Calculated properties

Crystal & Space group & Case & Functional & Remark & Result \\
\hline
monoclinic HfTiS6 & Pm & holes & HSE06 + spin-orbit coupling & - & Seebeck coefficient at 900 K and a carrier concentration of 1e+18 cm⁻³ 708 uV/K; Seebeck coefficient at 900 K and a carrier concentration of 1e+19 cm⁻³ 511 uV/K; Seebeck coefficient at 900 K and a carrier concentration of 1e+20 cm⁻³ 316 uV/K; Seebeck coefficient at 900 K and a carrier concentration of 1e+21 cm⁻³ 144 uV/K \\
orthorhombic rubidium triborate (RbB3O5) & P2_12_12_1 & - & r2SCAN meta-GGA & - & single-crystal elastic constant C44 34.8 GPa; single-crystal elastic constant C55 17.5 GPa; single-crystal elastic constant C66 16.4 GPa \\
orthorhombic germanium disulfide & Fdd2 & holes & r2SCAN + spin-orbit coupling & The holes are so heavy that they may hop rather than move in bands, which the calculation assumes & max. power factor/τ (T = 300 K) 8.3 ×10¹⁰ W/(m K² s); max. power factor/τ (T = 600 K) 11 ×10¹⁰ W/(m K² s); max. power factor/τ (T = 900 K) 12 ×10¹⁰ W/(m K² s) \\
tetragonal VWO4 & I4_1md & - & r2SCAN+U & - & minimum W–O interatomic distance 1.91 Å; minimum V–O interatomic distance 1.98 Å \\
MnPdAsO6 & C2/c & at 300 K & r2SCAN+U & - & median mean free path of heat carriers 42 nm; median v_g of heat-carrying phonons 3.8 km/s; median phonon scattering time for heat-carrying modes 9.9 ps \\
Mg2CdS3 & Fdd2 & - & r2SCAN meta-GGA & - & Mg rms displacement from equilibrium along a, ⟨u_a²⟩^(1/2), at 298 K 0.117 Å; rms vibrational amplitude of Mg in the b direction at 298 K 0.113 Å; square root of the c-axis mean-square displacement (MSD) of Mg at 298 K 0.114 Å; Cd rms displacement from equilibrium along a, ⟨u_a²⟩^(1/2), at 298 K 0.126 Å; rms vibrational amplitude of Cd in the b direction at 298 K 0.123 Å; square root of the c-axis mean-square displacement (MSD) of Cd at 298 K 0.125 Å \\
rhombohedral magnesium oxide (MgO) & R-3m & at a temperature of 600 K & r2SCAN meta-GGA & - & a-axis lattice thermal conductivity of a single 100 nm grain 10 W m⁻¹ K⁻¹; lattice contribution to the thermal conductivity along b within one grain of size 100 nm 10 W m⁻¹ K⁻¹; c-axis κ_ph within one 100 nm crystallite 6.2 W m⁻¹ K⁻¹ \\
Ag3InTiSe4 & P-43m & - & r2SCAN and r2SCAN+rVV10 & - & static dielectric constant κ 11 \\
orthorhombic sodium ozonide (NaO3) & Imm2 & - & r2SCAN meta-GGA & without LO-TO splitting & top zone-centre optical mode 1101 cm^-1 \\
rhombohedral MnIn2TiO6 & R3 & - & r2SCAN+U & - & centroid of the Mn-projected phonon DOS 196 cm^-1; centroid of the In-projected phonon DOS 169 cm^-1; centroid of the Ti-projected phonon DOS 309 cm^-1; centroid of the O-projected phonon DOS 421 cm^-1 \\
monoclinic C8H16Au2N8Zn & C2/m & electron carriers & r2SCAN + spin-orbit coupling & - & Seebeck coefficient at 900 K and a carrier concentration of 1e+18 cm⁻³ -654 uV/K; Seebeck coefficient at 900 K and a carrier concentration of 1e+19 cm⁻³ -455 uV/K; Seebeck coefficient at 900 K and a carrier concentration of 1e+20 cm⁻³ -256 uV/K; Seebeck coefficient at 900 K and a carrier concentration of 1e+21 cm⁻³ -50 uV/K \\
rhombohedral Li8Pb3 & R-3m & electron carriers & r2SCAN + spin-orbit coupling & The undoped crystal's own electrons and holes change the coefficient by 10 μV/K or more up to 10²¹ per cm³ at 300 K, up to 10²¹ at 600 K and up to 10²¹ at 900 K, and the second set's often at heavier doping and lower temperature too. Those values, of which some even have their sign reversed, hang on the overlap, and on giving electrons and holes the same relaxation time. r2SCAN can close a real gap. HSE06 gives these bands no gap & Seebeck coefficient at 900 K and a carrier concentration of 1e+18 cm⁻³ 6 uV/K; Seebeck coefficient at 900 K and a carrier concentration of 1e+19 cm⁻³ 6 uV/K; Seebeck coefficient at 900 K and a carrier concentration of 1e+20 cm⁻³ 6 uV/K; Seebeck coefficient at 900 K and a carrier concentration of 1e+21 cm⁻³ 8 uV/K \\